Simulation summary

| crystal | symmetry | case | functional | result |
|---|---|---|---|---|
| SeOH2 | Pca21 | at 3 GPa | HSE06+D3 | calculated smallest valence-to-conduction band gap at the same k-point 3.244 eV |
| Hg2BeMgTe4 | P3m1 | - | DFT (PBEsol) | calculated smallest valence-to-conduction band gap at the same k-point 0.238 eV |
| NiCo2Ti | I-4m2 | - | DFT (PBEsol) | calculated electronic band gap 0.0 eV |
| GaIn2NaI4 | P2/m | - | GAM | average volume per atom 44 Å³/atom |